Calculated properties

## orthorhombic VTaP (space group Pnma)
r2SCAN meta-GGA results
calculated fundamental gap including spin–orbit effects: 0.00 eV

## LuYV2O8 (space group I-4m2)
r2SCAN meta-GGA results
conduction-band effective mass parallel to the ab plane: 1.4 mₑ
m<sub>e</sub>*[001]: 1.0 mₑ